First-principles data

At the r²SCAN ΔSCF on r²SCAN+rVV10 geometries level, a C atom (bonded to 2 H and 2 C) of intact adsorbed CpH on Ru(0001)-(2×2) with 0.25 ML of O in hcp sites (coverage 0.99 per nm²) (remark: not checked against measurements; a bond of the surface opens) shows a core-level C 1s binding-energy shift (relative to C bonded to 2 H and 2 C in gaseous CpH, after adding the adsorbate-free surface's work function) of -1.46 eV, an initial-state part of the C 1s shift (relative to C bonded to 2 H and 2 C in gaseous CpH, after adding the adsorbate-free surface's work function) of 1.05 eV and a final-state (screening) part of the C 1s shift (relative to C bonded to 2 H and 2 C in gaseous CpH, after adding the adsorbate-free surface's work function) of -2.51 eV.

At the r²SCAN ΔSCF on r²SCAN+rVV10 geometries level, a C atom (bonded to 3 H and N; C-N 1.45 Å; one of 7 alike) of intact adsorbed Zr(NMe2)4 on clean m-HfO<sub>2</sub>(-111) (coverage 0.76 per nm²) (remark: not checked against measurements) shows a core-level C 1s binding-energy shift (relative to C bonded to 3 H and N in gaseous Zr(NMe2)4, a mean over 8 such atoms) of -0.30 eV, an initial-state part of the C 1s shift (relative to C bonded to 3 H and N in gaseous Zr(NMe2)4, a mean over 8 such atoms) of 0.63 eV and a final-state (screening) part of the C 1s shift (relative to C bonded to 3 H and N in gaseous Zr(NMe2)4, a mean over 8 such atoms) of -0.93 eV.

At the RPBE ΔSCF on r²SCAN+rVV10 geometries level, a C atom (bonded to 3 H and C) of intact adsorbed RuCpEt(CO)2 on bare, unpassivated (100) TiN (coverage 0.86 per nm²) (remark: not checked against measurements; the hole is probably overscreened in this small cell) shows a core-level C 1s binding-energy shift (relative to C bonded to 3 H and C in gaseous RuCpEt(CO)2, after adding the adsorbate-free surface's work function) of -1.95 eV.

According to r²SCAN ΔSCF on r²SCAN+rVV10 geometries, a C atom (bonded to 3 H and Al; C-Al 1.97 Å) of intact adsorbed AlMe2Cl on AlN(10-10), with one NH2 on each top Al and one H on each top N (coverage 1.08 per nm²) (remark: not checked against measurements) has a core-level C 1s binding-energy shift (relative to C bonded to 3 H and Al in gaseous AlMe2Cl) of -2.31 eV, an initial-state part of the C 1s shift (relative to C bonded to 3 H and Al in gaseous AlMe2Cl) of -1.10 eV and a final-state (screening) part of the C 1s shift (relative to C bonded to 3 H and Al in gaseous AlMe2Cl) of -1.21 eV.